DFT results

At the DFT (PBEsol) level, LaScCo2GeSi (Imm2) (remark: doubtful: the cell and its end members may not have kept one structure) shows an energy relative to the composition-weighted average of La$_{2}$Co$_{2}$GeSi and Sc$_{2}$Co$_{2}$GeSi in their P4mm forms of 49.67 meV atom⁻¹.